Calculated properties

* CaY2Te4 in Fd-3m: r²SCAN+rVV10 Fröhlich coupling constant for electrons 1.38, Fröhlich polaron binding energy for electrons 32.9 meV, hole Fröhlich coupling constant α 2.09, binding energy of the large hole polaron 50.5 meV, mean LO-phonon energy E_LO 23 meV, static dielectric constant used in the polaron calculation 11.9
* H2O in Cmc21: HSE computed minimum direct energy gap 7.50 eV [expt.: H2O (ice, P63/mmc): optical gap = 7.4 eV (ultraviolet absorption edge)]
* scandium nickel phosphide ScNiP in F4̄3m, temperature: 300: Boltzmann equation in PET-MAD, on a structure that the potential relaxed and DFT didn't coherence (tunnelling) conductivity normalised to total κ_L at 300 K (BTE, MLIP force constants) 2 %, relative weight of the four-phonon channel in the scattering of phonons that carry heat, from MLIP-based Boltzmann transport at 300 K 7 %, Λ at κ_cum/κ_L = 0.5 (MLP-based phonon BTE, 300 K) 21.7 nm
* InSeI in Pnma: a calculation of effective masses (r²SCAN on HSE06+D3's structure, without spin-orbit coupling) lowest hole effective mass in any crystal direction 0.39 m0, maximum eigenvalue of the hole effective-mass tensor 34.3 m0, separation ΔE between the top valence band and the next lower band at the hole band edge 0.02 eV, minimum interband spacing to the next-higher band over near-edge electron states 0.39 eV, smallest energy separation to the next band among states near the valence band maximum 0.00 eV
* thorium sulfide ThS₂ in Fm3̄m: PBEsol, Reuss's bound at 300 K PBEsol Reuss bulk modulus K_R at 300 K 93 GPa [expt.: ThS2 (Pnma): bulk modulus = 195 GPa]
* Cs4Pd3Se2Br6 in C2/m: HSE computed minimum direct energy gap 2.54 eV
* InBF4 in Cmcm: r²SCAN+rVV10 net magnetic moment μ 0.00 Bohr magnetons per atom
* sodium platinum hydride Na₂PtH₆ in Fm3̄m, temperature: 300, doping: 20: a constant relaxation time in r²SCAN with spin-orbit coupling CRTA Seebeck coefficient α at an n-type carrier density of 10²⁰ cm⁻³ and 300 K -113 uV/K, p-type Seebeck coefficient S (CRTA, p = 10²⁰ cm⁻³, T = 300 K) 290 uV/K
* SnClF in Pnma: DD-r²SCANH with spin-orbit coupling computed band-gap energy 5.21 eV
* InHSe₂ in Cmc2₁: r²SCAN with independent particles and vdW-DF-cx's gap, where absorption reaches 1 per μm photon energy at which the absorption coefficient reaches 1 μm⁻¹ 1.74 eV
* WO₂Cl₂·H₂O in Pmn2₁: r²SCAN V/N 15.6 A^3/atom
* CdZnGe₂P₄ in I4̄: a calculation of effective masses (r²SCAN on HSE06's structure, without spin-orbit coupling) lowest hole effective mass in any crystal direction 0.41 m0, maximum eigenvalue of the hole effective-mass tensor 0.48 m0, separation ΔE between the top valence band and the next lower band at the hole band edge 0.09 eV, minimum interband spacing to the next-higher band over near-edge electron states 0.29 eV, smallest energy separation to the next band among states near the valence band maximum 0.01 eV, larger of mean m_e* and mean m_h* at the r²SCAN level 0.45 m0
* bismuth palladium selenide Bi₄PdSe₆ in R3̄m: rev-vdW-DF2 computed band-gap energy 0.00 eV
* cesium osmium oxide Cs₂OsO₅ in Pnma: GGA-PBEsol net magnetic moment μ 0.00 Bohr magnetons per atom
* calcium ruthenium phosphide CaRu₂P₂ in I4/mmm: GGA-PBEsol line resistivity at 8 nm linewidth and 300 K (square cross-section) 28.2 micro-ohm cm
* Cs2BeTiO4 in Pnma: HSE computed minimum direct energy gap 5.73 eV